Computed values

| crystal | symmetry | method | remark | result |
|---|---|---|---|---|
| Rb2LiVSe4 | Fddd | r2SCAN+rVV10 | - | electron effective mass mn* (density of states) 1.9 mₑ; effective density of states in the conduction band at 300 K 6.8e+19 cm⁻³; CB1–CB2 separation 0.03 eV; effective mass (holes) 1.6 mₑ; hole density-of-states effective mass 3.0 mₑ; valence-band effective DOS at 300 K 1.3e+20 cm⁻³ |
| Cs2LiNbS4 (cesium lithium niobium sulfide) | No. 2 | r2SCAN+rVV10 | - | EFG Vzz (Li) -0.057 ×10²¹ V/m²; asymmetry parameter of the electric field gradient at Li 0.52; modulus of the lithium nuclear quadrupole coupling e²Qq/h 0.055 MHz; highest-frequency Li NQR line 0.029 MHz; EFG Vzz (Nb) 2.52 ×10²¹ V/m²; asymmetry parameter of the electric field gradient at Nb 0.57 |
| Pt2CdGe (platinum cadmium germanide) | No. 59 | DFT-r2SCAN | - | average Bader volume of Pt 21.1 Å^3; average Bader volume of Cd 18.2 Å^3; average Bader volume of Ge 13.0 Å^3 |
| WNi4Ru | Cmmm | DFT-r2SCAN | - | PDOS(EF) of tungsten 5d orbitals per eV per atom of W 0.61; PDOS(EF) of nickel 3d orbitals per eV per atom of Ni 0.88; PDOS(EF) of ruthenium 4d orbitals per eV per atom of Ru 0.94 |
| Cs2KTiBr6 | Immm | r2SCAN+U+rVV10 | - | magnetic moment 0.10 μB per atom |
| intermetallic LaAgAuIn | No. 216 | DFT-r2SCAN | - | shear modulus μ 18.0 GPa; tensile modulus 50.2 GPa; Poisson's coefficient ν 0.39; density 9.97 g cm⁻³; K 79.0 GPa; A^U 0.02 |
| intermetallic Ti3FeRh2Al3 | No. 189 | DFT-r2SCAN | - | ħω_p 2.36 eV; Fermi-surface rms average of vF 2.94 ×10⁵ m/s; ρ0 × λ 28.1 ×10⁻¹⁶ Ω m²; smallest intraband plasma frequency 1.99 eV; highest plasma frequency ωp in any direction 2.96 eV; ρ0λ along the best axis 17.7 ×10⁻¹⁶ Ω m² |
| intermetallic V2RhPt5 | No. 55 | DFT-r2SCAN | - | V magnetic moment 1.57 μB; Rh magnetic moment -0.58 μB |
| intermetallic TaFeCoPt | No. 47 | DFT-r2SCAN | - | interband contribution to ε2 at 3 eV 30; interband contribution to ε2 at 5 eV 8.8 |
| Cs2CeP2S7 | No. 5 | r2SCAN+rVV10 | - | Ce magnetic moment 0.99 μB |
| Fe4(C2O4)(PO4)2·2H2O | No. 14 | DFT-HSE06 | - | maximum absolute local magnetic moment on Fe (atomic-sphere integration) 3.42 μB |
| intermetallic LaPd3Pt2 | No. 191 | DFT-r2SCAN | metallic, and in good metals electrons carry most of the heat | Pugh's ductility index (B/G) 2.81; speed of sound (longitudinal) 4.30 km/s; shear wave velocity 2.11 km/s; Debye sound velocity vD 2.37 km/s; characteristic Debye temperature Θ 267 K; lower limit of lattice thermal conductivity 0.68 W/mK |
| intermetallic WMo2Cr | No. 99 | DFT-r2SCAN | - | magnitude of the Mo spin magnetic moment with spin-orbit coupling 0.14 μB; magnitude of the Cr spin magnetic moment with spin-orbit coupling 0.41 μB; total spin moment M_spin with spin–orbit coupling (SOC) 0.17 μB per formula unit |
| Ca7RhN6 (calcium rhodium nitride) | No. 72 | DFT-r2SCAN | - | band gap pressure coefficient 3.4 meV/GPa; computed band gap volume deformation potential -0.30 eV; computed V(∂Eg^dir/∂V) -0.31 eV; d ln μ/d ln V of the magnetic moment μ 0.10; K 87.7 GPa |
| ZnPtRh2O6 | Cmmm | DFT-r2SCAN | - | density 8.46 g cm⁻³ |
| MnAlPaO5 (manganese aluminum protactinium oxide) | No. 15 | r2SCAN+U | - | shortest Al–O distance 1.87 Å; shortest Mn–O distance 2.00 Å; shortest Pa–O distance 2.09 Å |